DFT results

* SrZrNi2As2 [P6_3/mmc, no. 194]: DFT-r2SCAN shear modulus 52 GPa, E 133 GPa
* Nb36OsSi23 [Pmm2, no. 25]: DFT-r2SCAN shear modulus 119 GPa, E 299 GPa
* TlDyS2 [R-3m, no. 166]: r2SCAN+rVV10 shear modulus 31 GPa, E 77 GPa
* Hg3Te2Se [Cc]: r2SCAN+rVV10 shear modulus 13 GPa, E 35 GPa